Computed values

formula; system; functional; density of states within about 0.2 eV of the Fermi level [states/eV per atom]
NiAs-type palladium monoantimonide; +4.5% (10-10) biaxial strain, out-of-plane dimension fixed; DFT-PBEsol; 0.489